DFT results

Calculations on an In atom (neighbours O at 2.09, 2.11, 2.12, 2.22 and 2.29 Å; nearest metal Ga at 3.13 Å; 5.04 Å from the defect) at an O vacancy holding one H (charge 0; as H on metal; the missing O was bonded to 1 In and 2 Ga; nearest metals Ga at 1.9 Å, In at 1.9 Å, Ga at 2.1 Å, Ga at 3.1 Å and Ga at 3.6 Å) in amorphous In-Ga-Zn-O (In:Ga:Zn = 2:3:1) with HSE06 on r2SCAN geometries (remark: a learned potential made the glass; this form is never the stable one in HSE06) yield a net s spin on the atom (in its PAW sphere) of 0.002 electrons, a net p spin on the atom (in its PAW sphere) of 0.001 electrons and a net d spin on the atom (in its PAW sphere) of 0.001 electrons. Calculations on the Σ9 (114)[1-10] symmetric tilt grain boundary in rock-salt TiC with DFT-r2SCAN (remark: not checked against measurements) yield a work of separation of 3.54 J/m². With optB88-vdW//rev-vdW-DF2, we obtain for an adlayer of TiCp on Al-terminated Al3Ti(110) (cell cross-section 1.4 nm^2) (remark: not checked against measurements) a mean formation energy per adsorbate (0.7 per nm², against Ti(s), CH4(g) and H2(g)) of 3.93 eV, a mean formation energy per adsorbate (2.1 per nm², against Ti(s), CH4(g) and H2(g)) of 3.94 eV, a mean formation energy per adsorbate (2.9 per nm², against Ti(s), CH4(g) and H2(g)) of 3.92 eV and a mean formation energy per adsorbate (3.6 per nm², against Ti(s), CH4(g) and H2(g)) of 4.13 eV. With B2GP-PLYP-D3(BJ)//ωB97X-D3(BJ), we obtain for the gas-phase dissociative electron attachment e⁻ + AsH2(SiH3) → AsH2⁻ + SiH3 (remark: not checked against measurements) a thermochemical threshold energy at 0 K of 1.60 eV. Calculations on a Ga atom (neighbours O at 1.84, 1.89 and 1.89 Å; nearest metal Zn at 2.95 Å; 1.84 Å from the defect) with the most spin in its sphere at an O vacancy (charge +1; the missing O was bonded to 1 Ga and 2 Zn; nearest metals Ga at 1.8 Å, Zn at 2.1 Å, Zn at 2.1 Å, Zn at 3.2 Å and Zn at 3.5 Å) in InGaZnO4 quenched into the amorphous state at 3 K ps⁻¹ with DFT-r2SCAN (remark: not checked against measurements; a learned potential made the glass; this method's Ga and In couplings were 30 to 70% too small in two measured radicals; the isotropic part lacks core polarization; this form is never the stable one in HSE06) yield an isotropic ⁶⁹Ga hyperfine coupling of 2212 MHz, a principal ⁶⁹Ga hyperfine value (smallest in size) of 2139 MHz, a principal ⁶⁹Ga hyperfine value (middle in size) of 2139 MHz and a principal ⁶⁹Ga hyperfine value (largest in size) of 2360 MHz. With r2SCAN on HSE06 geometries, we obtain for the Va_Mg-H_i complex in MgO (Fm-3m) (charge 0, spin 1/2, about C4v symmetry, nucleus: O with 5 Mg at 2.02 to 2.06 Å, 3.05 Å from the atom with the most spin, mean of 4 alike) (remark: HSE06, which gave the structure, may spread the hole too far; in a test radical the isotropic part was over 25% off the all-electron value) an isotropic ¹⁷O hyperfine coupling a of -4.61 MHz and an axial ¹⁷O hyperfine coupling b (A∥ = a + 2b) of -7.02 MHz. Calculations on CH3F adsorbed on Si(100)-(2×1), with one H on each dimer atom (coverage 0.85 per nm², intact) with r2SCAN+rVV10 yield a net Bader charge on the adsorbate of -0.03 e and a vacuum level shift on adsorption of -0.44 eV. Calculations on the reaction BaS(g) → Ba(g) + S(g) with r2SCAN-D4//ωB97X-D3(BJ) (remark: not checked against measurements) yield a bond dissociation energy at 0 K of 4.99 eV.